First-principles data

- Ti₄TaSi₅ (P4/mmm): PET-OMat-S (machine-learned potential) formation energy -0.4 eV/atom
- Ta₂P (I4/mcm): vdW-DF3-opt2 (remark: doubtful: it includes the strain energy of another functional's geometry) formation energy -0.6 eV/atom